Relaxed structures from a DFT study of these cases:
- MoO2Cl2 adsorbed on a full inhibitor layer of octylphosphonic acid (bound by OctPO3H2 + NH2* → PC8H18O3* + NH3; 4.3 per nm²) on amorphous Si3N4 with 4.3 NH2 and 4.3 NH per nm²
- the reaction N-H* + MoO2Cl2 → N-MoO2Cl* + HCl at a full inhibitor layer of octylphosphonic acid (bound by OctPO3H2 + NH2* → PC8H18O3* + NH3; 4.3 per nm²) on amorphous Si3N4 with 4.3 NH2 and 4.3 NH per nm²
- MoO2Cl2 adsorbed on a full inhibitor layer of octylphosphonic acid (bound by OctPO3H2 + NH2* → PC8H18O3* + NH3; 4.3 per nm²), less one molecule per cell, on amorphous Si3N4 with 4.3 NH2 and 4.3 NH per nm²
- the reaction [C8H17O3P]H* + MoO2Cl2 → [C8H17O3P]MoO2Cl* + HCl at a full inhibitor layer of octylphosphonic acid (bound by OctPO3H2 + NH2* → PC8H18O3* + NH3; 4.3 per nm²), less one molecule per cell, on amorphous Si3N4 with 4.3 NH2 and 4.3 NH per nm²
- the reaction N-H* + MoO2Cl2 → N-MoO2Cl* + HCl at a full inhibitor layer of octylphosphonic acid (bound by OctPO3H2 + NH2* → PC8H18O3* + NH3; 4.3 per nm²), less one molecule per cell, on amorphous Si3N4 with 4.3 NH2 and 4.3 NH per nm²

They can include metastable forms and reference structures, such as a clean host or a free molecule. Learned potentials proposed many of the starting structures, and made any amorphous part.

A slab (C32H92N42O12P4Si31), relaxed in r2SCAN+rVV10 with the first 39 atoms held:
213
Lattice="10.7284 0 0 0.5929 10.8538 0 0 0 32.5" pbc="T T F"
H 2.188 4.547 6
H 5.754 2.33 6.18
H 10.494 4.261 6.169
H 3.997 7.335 6.398
H 6.981 8.052 6.418
H 3.483 2.948 6.589
H 6.258 10.457 6.727
H 5.228 4.859 6.786
Si 1.007 4.577 6.898
H 1.956 8.568 7.009
H 10.335 1.802 7.179
N 3.734 6.919 7.282
Si 5.192 1.868 7.478
N 3.711 2.662 7.536
N 8.811 6.255 7.483
H 2.967 10.382 7.474
N 5.474 0.144 7.553
H 8.732 0.884 7.606
H 11.187 8.916 7.608
N 0.959 6.191 7.706
Si 7.428 7.49 7.714
N 8.138 0.096 7.828
Si 4.791 5.75 7.882
Si 2.231 7.385 7.867
N 10.335 8.554 8.019
N 1.193 3.546 8.275
Si 10.277 6.88 8.401
N 3.258 10.443 8.433
Si 10.619 2.415 8.501
N 6.178 6.616 8.522
Si 6.697 0.455 8.707
N 6.376 2.136 8.839
Si 2.889 3.427 8.774
Si 9.291 9.658 8.783
Si 8.696 4.95 8.914
N 7.897 8.588 8.904
N 9.094 3.269 8.985
N 3.942 4.813 9.137
N 2.371 7.853 9.543
Si 2.26 0.794 9.619
N 0.541 1.146 9.559
Si 3.482 9.258 9.63
N 9.804 5.962 9.793
Si 7.485 3.037 9.852
N 7.273 4.747 9.886
N 3.089 2.255 9.99
N 4.975 8.653 10.039
Si 6.634 8.916 10.031
Si 6.413 6.199 10.213
N 7.097 10.528 10.331
N 9.635 10.539 10.305
Si 3.938 5.071 10.834
N 3.383 10.541 10.823
Si 10.497 0.315 10.889
Si 1.98 7.04 11.085
N 7.013 7.592 11.093
N 4.996 6.29 11.213
N 2.301 5.328 11.26
N 7.749 2.499 11.491
Si 10.032 5.752 11.462
Si 8.41 10.336 11.495
Si 3.672 2.454 11.615
Si 4.717 7.93 11.646
N 0.925 9.715 11.609
N 4.666 3.793 11.662
N 0.397 7.064 11.743
N 10.531 4.132 11.86
N 3.02 7.98 12.132
N 4.749 1.242 12.155
N 10.469 1.388 12.266
Si 9.4 2.801 12.33
Si 10.601 8.572 12.325
N 8.948 8.847 12.317
Si 4.379 10.708 12.263
Si 1.458 4.257 12.365
Si 6.44 1.73 12.542
N 2.218 2.707 12.542
N 8.734 6.043 12.526
Si 7.901 7.503 12.525
H 4.797 4.137 12.626
N 5.236 9.268 12.647
Si 2.179 9.386 12.723
N 7.385 0.362 12.866
Si 1.278 1.416 13.187
H 8.552 5.306 13.209
N 2.903 10.834 13.3
H 5.396 9.114 13.638
H 7.97 10.732 13.755
O 6.215 2.574 13.945
N 8.972 3.308 13.908
O 1.478 4.967 13.879
O 7.003 7.548 13.888
N 0.865 8.726 13.864
O 4.027 5.164 14.076
H 8.227 2.839 14.403
H 1.062 7.856 14.35
H 9.764 3.468 14.52
H 0.615 9.449 14.599
O 0.853 1.81 14.72
P 2.764 5.088 14.847
O 4.056 1.915 15.15
H 2.716 7.386 15.227
P 5.571 1.943 15.303
H 9.344 6.809 15.316
P 7.238 7.889 15.442
O 8.021 9.248 15.437
H 3.258 3.096 15.543
O 6.205 0.62 15.575
H 8.023 5.689 15.617
H 7.483 10.085 15.619
O 2.678 3.894 15.847
C 2.426 6.533 15.849
O 11.263 10.556 15.849
H 2.995 1.021 15.941
C 8.447 6.649 15.929
P 0.778 0.914 16.039
H 1.354 6.599 16.071
H 5.631 4.144 16.185
O 5.959 7.878 16.163
O 2.247 0.581 16.453
C 5.989 3.171 16.542
H 7.079 3.226 16.636
H 9.897 2.427 16.893
H 4.294 6.366 16.902
H 3.503 8.717 16.954
C 3.253 6.602 17.136
C 0.154 2.089 17.232
H 0.838 2.941 17.173
H 10.191 8.281 17.201
C 8.814 6.622 17.413
H 9.507 5.786 17.572
H 4.261 2.637 17.702
C 3.205 8.004 17.729
H 2.889 5.855 17.849
C 5.33 2.796 17.874
C 9.454 7.909 17.924
H 7.918 6.396 18.002
H 2.172 8.261 18.004
H 8.695 8.695 17.99
H 5.734 1.836 18.216
H 4.38 10.288 18.528
H 5.206 4.829 18.572
H 5.139 7.894 18.631
H 9.913 0.901 18.733
C 10.802 1.53 18.654
H 0.934 0.878 18.842
H 7.637 4.15 18.82
C 4.127 8.197 18.924
C 5.494 3.846 18.966
H 1.81 3.714 19.061
H 11.232 9.556 19.101
H 10.963 7.025 19.176
C 10.124 7.729 19.278
H 10.055 3.4 19.436
C 4.15 9.648 19.388
C 6.882 3.932 19.585
C 10.778 2.625 19.719
H 3.142 9.938 19.715
H 4.781 3.623 19.767
H 3.823 7.544 19.754
C 10.63 9.041 19.858
H 7.148 2.955 20.01
C 1.416 3.254 19.977
H 9.422 7.265 19.983
H 4.57 1.193 20.123
H 6.16 9.719 20.145
H 9.773 9.697 20.061
H 2.124 2.458 20.242
H 6.767 5.983 20.232
C 5.144 9.936 20.504
H 3.226 5.303 20.622
H 10.411 2.198 20.659
C 6.936 4.993 20.678
H 0.743 5.13 20.796
H 9.082 5.149 20.803
H 1.638 8.307 20.878
C 4.484 0.526 20.989
C 1.383 4.29 21.094
C 0.725 8.865 21.124
H 1.606 10.828 21.076
H 4.97 9.258 21.35
H 3.491 0.713 21.415
H 6.096 4.832 21.364
C 2.755 4.82 21.488
C 8.229 5.005 21.477
H 6.555 0.704 21.605
H 3.406 3.976 21.753
H 10.899 8.243 21.839
C 1.107 10.175 21.801
H 8.378 4.022 21.943
C 5.555 0.874 22.013
H 0.902 3.847 21.977
H 8.161 7.067 22.08
H 10.923 10.703 22.104
H 4.564 6.828 22.192
H 5.495 1.921 22.32
H 2.054 6.641 22.384
C 8.25 6.083 22.555
C 2.707 5.804 22.65
H 2.941 9.469 22.71
H 10.402 6.151 22.805
H 5.456 0.258 22.91
C 4.079 6.334 23.039
C 2.013 9.965 23.006
H 7.362 5.974 23.187
H 4.735 5.522 23.362
C 9.504 6.035 23.415
H 1.685 0.055 23.487
H 2.238 5.318 23.513
H 1.528 9.332 23.754
H 9.586 5.076 23.933
H 4.016 7.056 23.855
H 9.509 6.823 24.171

A slab (C32H92N42O12P4Si31), relaxed in r2SCAN+rVV10 with the first 39 atoms held:
213
Lattice="10.7284 0 0 0.5929 10.8538 0 0 0 32.5" pbc="T T F"
H 2.188 4.547 6
H 5.754 2.33 6.18
H 10.494 4.261 6.169
H 3.997 7.335 6.398
H 6.981 8.052 6.418
H 3.483 2.948 6.589
H 6.258 10.457 6.727
H 5.228 4.859 6.786
Si 1.007 4.577 6.898
H 1.956 8.568 7.009
H 10.335 1.802 7.179
N 3.734 6.919 7.282
Si 5.192 1.868 7.478
N 3.711 2.662 7.536
N 8.811 6.255 7.483
H 2.967 10.382 7.474
N 5.474 0.144 7.553
H 8.732 0.884 7.606
H 11.187 8.916 7.608
N 0.959 6.191 7.706
Si 7.428 7.49 7.714
N 8.138 0.096 7.828
Si 4.791 5.75 7.882
Si 2.231 7.385 7.867
N 10.335 8.554 8.019
N 1.193 3.546 8.275
Si 10.277 6.88 8.401
N 3.258 10.443 8.433
Si 10.619 2.415 8.501
N 6.178 6.616 8.522
Si 6.697 0.455 8.707
N 6.376 2.136 8.839
Si 2.889 3.427 8.774
Si 9.291 9.658 8.783
Si 8.696 4.95 8.914
N 7.897 8.588 8.904
N 9.094 3.269 8.985
N 3.942 4.813 9.137
N 2.371 7.853 9.543
Si 2.263 0.793 9.619
N 0.546 1.151 9.558
Si 3.484 9.255 9.625
N 9.799 5.965 9.798
Si 7.478 3.038 9.863
N 7.275 4.749 9.89
N 3.091 2.255 9.991
N 4.977 8.645 10.017
Si 6.631 8.921 10.027
Si 6.414 6.201 10.214
N 7.098 10.53 10.324
N 9.637 10.556 10.294
Si 3.943 5.068 10.834
N 3.39 10.537 10.822
Si 10.495 0.33 10.886
Si 1.989 7.037 11.082
N 7.001 7.603 11.104
N 4.998 6.288 11.211
N 2.306 5.327 11.258
N 7.731 2.509 11.513
Si 10.029 5.76 11.472
Si 8.417 10.339 11.478
Si 3.673 2.46 11.614
Si 4.731 7.932 11.635
N 0.933 9.727 11.588
N 4.675 3.792 11.661
N 0.406 7.066 11.738
N 10.53 4.143 11.88
N 3.031 7.984 12.12
N 4.746 1.251 12.162
N 10.461 1.4 12.265
Si 10.618 8.58 12.305
N 8.966 8.851 12.292
Si 4.383 10.715 12.264
Si 9.388 2.813 12.35
Si 1.462 4.267 12.372
N 2.219 2.715 12.547
Si 7.907 7.522 12.528
Si 6.437 1.711 12.567
H 4.784 4.142 12.629
N 8.737 6.063 12.55
N 5.238 9.28 12.616
Si 2.194 9.399 12.695
N 7.407 0.353 12.854
Si 1.272 1.425 13.182
H 8.537 5.324 13.228
N 2.902 10.848 13.292
H 5.589 9.188 13.561
H 7.859 10.696 13.718
N 0.893 8.734 13.838
N 8.924 3.33 13.903
O 1.514 4.988 13.881
O 7.029 7.687 13.898
O 4.074 5.094 14.039
O 6.194 2.405 14.062
H 1.096 7.863 14.321
H 8.082 3.017 14.363
H 9.653 3.576 14.558
H 0.634 9.455 14.571
O 0.833 1.81 14.716
P 2.82 5.086 14.824
H 9.503 7.674 14.9
O 5.843 0.109 15.122
H 2.822 7.404 15.099
P 5.529 1.571 15.301
O 4.045 1.882 15.354
P 7.256 7.54 15.486
H 8.997 9.212 15.6
H 3.295 3.139 15.655
C 8.942 8.125 15.726
C 2.567 6.58 15.774
H 6.322 9.532 15.779
O 11.152 10.564 15.79
O 2.683 3.932 15.863
P 0.704 0.895 16.011
H 2.921 0.988 15.997
O 7.046 6.17 15.961
H 1.509 6.661 16.053
O 6.239 8.574 16.081
H 5.738 4.275 16.341
O 2.153 0.494 16.431
H 7.427 2.302 16.519
C 6.355 2.245 16.745
H 4.498 6.521 16.746
H 9.835 2.393 16.921
H 3.573 8.833 16.92
C 3.451 6.69 17.02
C 9.587 7.683 17.039
H 10.65 7.947 16.993
H 0.778 2.914 17.137
H 9.522 6.591 17.11
C 10.832 2.057 17.223
C 5.808 3.601 17.197
H 6.246 1.484 17.525
H 4.793 3.457 17.582
H 3.173 5.906 17.732
C 3.293 8.068 17.651
H 7.657 4.488 17.831
H 2.233 8.244 17.88
H 9.118 9.397 18.235
C 6.67 4.272 18.26
C 9.004 8.308 18.298
H 7.929 8.103 18.361
H 6.234 5.253 18.479
C 0.089 1.5 18.65
H 5.179 8.143 18.676
H 0.93 0.811 18.788
H 9.908 0.913 18.794
H 1.837 3.685 18.788
H 4.081 10.414 18.797
C 4.116 8.266 18.916
H 7.383 2.558 19.379
H 10.787 7.872 19.422
H 10.153 3.369 19.501
C 9.7 7.761 19.541
C 3.878 9.634 19.543
C 6.834 3.493 19.558
H 9.507 6.683 19.594
H 3.866 7.484 19.645
C 0.187 2.606 19.698
C 1.569 3.25 19.758
H 2.812 9.722 19.787
H 2.31 2.465 19.95
H 5.849 3.2 19.945
H 3.57 5.1 20.11
H 8.527 4.653 20.19
H 9.288 10.486 20.233
H 5.778 9.804 20.523
C 7.573 4.309 20.61
H 1.066 5.187 20.565
H 4.06 1.186 20.686
H 10.682 2.186 20.683
C 1.69 4.324 20.833
H 7.001 5.218 20.828
C 4.718 9.892 20.789
H 10.843 9.879 20.774
H 8.187 8.372 20.946
C 9.279 8.416 20.854
C 9.768 9.856 20.992
C 3.127 4.777 21.062
H 1.703 0.47 21.248
C 3.877 0.402 21.432
H 3.723 3.916 21.392
H 5.214 6.608 21.493
H 4.523 9.105 21.528
H 8.4 2.636 21.677
H 2.716 6.781 21.726
H 9.68 7.83 21.689
H 1.284 3.938 21.777
H 6.991 0.465 21.892
C 7.846 3.557 21.903
C 2.477 0.558 22.014
C 3.253 5.896 22.089
H 4.612 0.563 22.226
H 6.897 3.234 22.349
H 9.452 0.577 22.424
C 4.701 6.258 22.392
C 9.518 10.472 22.365
H 2.35 1.532 22.493
H 9.574 4.705 22.454
H 7.487 9.753 22.699
C 8.041 10.694 22.665
H 5.249 5.388 22.766
H 2.876 10.642 22.766
C 8.634 4.379 22.915
H 2.748 5.592 23.012
H 8.077 5.295 23.146
H 4.773 7.047 23.144
H 9.964 9.832 23.135
H 7.307 0.345 23.623
H 9.512 2.713 23.988
C 8.927 3.612 24.196
H 8 3.295 24.682
H 9.488 4.216 24.912

A slab (C32ClH91MoN42O14P4Si31), relaxed in r2SCAN+rVV10 with the first 39 atoms held:
216
Lattice="10.7284 0 0 0.5929 10.8538 0 0 0 35" pbc="T T F"
H 2.188 4.547 6
H 5.754 2.33 6.18
H 10.494 4.261 6.169
H 3.997 7.335 6.398
H 6.981 8.052 6.418
H 3.483 2.948 6.589
H 6.258 10.457 6.727
H 5.228 4.859 6.786
Si 1.007 4.577 6.898
H 1.956 8.568 7.009
H 10.335 1.802 7.178
N 3.734 6.919 7.282
Si 5.192 1.868 7.478
N 3.711 2.662 7.536
N 8.811 6.255 7.483
H 2.967 10.382 7.474
N 5.474 0.144 7.553
H 8.732 0.884 7.606
H 11.187 8.916 7.608
N 0.959 6.191 7.706
Si 7.428 7.49 7.714
N 8.138 0.096 7.828
Si 4.791 5.75 7.882
Si 2.231 7.385 7.867
N 10.335 8.554 8.019
N 1.193 3.546 8.275
Si 10.277 6.88 8.401
N 3.258 10.443 8.433
Si 10.619 2.415 8.501
N 6.178 6.616 8.522
Si 6.697 0.455 8.707
N 6.376 2.136 8.839
Si 2.889 3.427 8.774
Si 9.291 9.658 8.783
Si 8.696 4.95 8.914
N 7.897 8.588 8.904
N 9.094 3.269 8.985
N 3.942 4.813 9.137
N 2.371 7.853 9.543
Si 2.259 0.792 9.618
N 0.539 1.141 9.557
Si 3.485 9.255 9.627
Si 7.486 3.037 9.849
N 9.803 5.963 9.791
N 7.275 4.748 9.888
N 3.084 2.256 9.993
N 4.978 8.646 10.025
Si 6.634 8.922 10.033
Si 6.417 6.202 10.216
N 7.099 10.533 10.334
N 9.634 10.53 10.311
Si 3.939 5.071 10.834
N 3.389 10.539 10.819
Si 10.497 0.31 10.889
Si 1.983 7.041 11.085
N 7.008 7.603 11.106
N 5 6.287 11.214
N 2.302 5.329 11.259
N 7.749 2.491 11.485
Si 10.029 5.754 11.459
Si 8.41 10.334 11.506
Si 3.662 2.459 11.619
Si 4.729 7.93 11.64
N 0.929 9.714 11.614
N 4.664 3.792 11.66
N 0.397 7.063 11.738
N 10.525 4.133 11.852
N 3.029 7.983 12.126
N 4.741 1.25 12.166
N 10.466 1.386 12.263
Si 9.402 2.799 12.325
Si 10.61 8.568 12.332
N 8.955 8.849 12.34
Si 4.377 10.711 12.261
Si 1.451 4.262 12.364
Si 6.433 1.733 12.525
N 8.724 6.041 12.516
Si 7.901 7.506 12.54
N 2.211 2.711 12.553
H 4.781 4.137 12.626
N 5.244 9.278 12.623
Si 2.185 9.384 12.726
N 7.364 0.36 12.875
Si 1.272 1.415 13.192
H 8.546 5.299 13.193
N 2.905 10.839 13.295
H 5.577 9.152 13.571
H 7.936 10.754 13.778
O 6.215 2.609 13.914
N 8.984 3.304 13.907
O 1.454 4.987 13.867
O 7.008 7.579 13.903
N 0.886 8.715 13.864
O 4.004 5.074 14.08
H 1.102 7.847 14.347
H 8.282 2.797 14.425
H 9.788 3.485 14.499
H 0.614 9.44 14.6
O 0.836 1.793 14.727
P 2.738 5.071 14.846
H 9.476 7.063 15.16
O 4.103 1.954 15.253
P 5.601 2.088 15.305
H 8.449 5.642 15.32
H 2.915 7.361 15.302
O 6.304 0.732 15.522
P 7.16 7.569 15.512
H 3.192 3.104 15.6
O 11.09 10.555 15.744
O 2.575 3.88 15.842
C 2.44 6.532 15.84
C 8.676 6.618 15.763
O 7.437 9.071 15.841
H 1.361 6.709 15.896
P 0.673 0.851 16.008
H 6.018 4.307 15.959
H 2.888 0.88 16.082
O 5.965 6.981 16.128
O 2.11 0.363 16.396
C 6.141 3.341 16.466
H 7.212 3.188 16.647
H 9.861 2.361 16.982
H 0.825 2.823 17.227
H 4.022 6.039 17.222
C 9.125 6.446 17.216
H 10.829 7.772 17.209
C 0.122 1.984 17.266
H 9.751 5.546 17.285
C 3.018 6.465 17.258
H 3.834 8.442 17.327
Mo 6.908 10.422 17.252
H 4.296 3.494 17.546
O 4.77 0.145 17.619
H 9.327 8.555 17.592
C 5.351 3.345 17.781
H 8.248 6.257 17.843
C 9.894 7.638 17.765
H 2.139 8.376 17.77
H 2.397 5.797 17.866
C 3.097 7.852 17.885
O 7.447 0.586 17.984
H 5.919 5.387 18.21
H 5.425 2.374 18.276
H 9.901 0.741 18.733
C 0.074 1.351 18.661
C 5.804 4.436 18.745
H 0.93 0.68 18.79
Cl 6.898 8.695 18.798
H 7.96 4.179 18.885
H 1.843 3.519 19.112
C 10.188 7.51 19.254
H 0.666 9.288 19.338
H 4.323 9.798 19.288
H 10.986 6.772 19.416
C 3.488 7.825 19.356
C 7.074 4.129 19.532
H 4.998 4.589 19.469
H 4.431 7.275 19.465
H 10.105 3.191 19.553
C 10.831 2.398 19.773
H 9.298 7.117 19.76
H 9.716 9.526 19.782
H 7.034 3.101 19.912
H 2.735 7.268 19.93
C 10.564 8.838 19.892
C 3.653 9.224 19.936
H 2.69 9.747 19.907
C 1.482 3.004 20.013
H 2.198 2.192 20.201
H 7.189 6.13 20.319
H 10.492 1.93 20.703
H 3.317 5.003 20.691
C 7.217 5.099 20.698
H 0.84 4.825 20.965
H 9.355 5.112 20.956
H 4.496 0.336 21.191
C 1.494 3.973 21.188
H 6.33 4.995 21.334
H 5.149 8.697 21.381
C 10.934 8.721 21.363
C 4.199 9.245 21.355
H 1.096 8.087 21.465
H 1.241 10.599 21.468
C 2.877 4.492 21.556
C 8.459 4.912 21.555
H 3.538 3.644 21.779
H 2.882 0.35 21.878
H 8.537 3.865 21.875
H 10.13 8.202 21.9
C 4.426 10.656 21.883
H 3.518 8.706 22.027
C 11.197 10.063 22.031
H 10.29 10.678 21.969
H 1.051 3.48 22.063
H 4.757 6.408 22.334
H 2.242 6.321 22.482
H 8.309 6.857 22.451
C 2.856 5.45 22.741
C 8.453 5.82 22.779
H 10.597 6.008 23.033
C 4.244 5.911 23.16
H 5.988 10.168 23.303
C 5.019 10.674 23.285
H 7.579 5.58 23.395
H 4.859 5.062 23.471
C 0.899 9.923 23.485
H 2.352 4.968 23.586
C 9.72 5.713 23.614
H 1.799 9.308 23.566
H 4.574 0.838 23.65
H 0.524 0.037 23.939
H 9.882 4.686 23.95
H 4.201 6.616 23.993
H 4.364 10.158 23.992
H 10.848 9.441 24.079
H 9.677 6.351 24.499
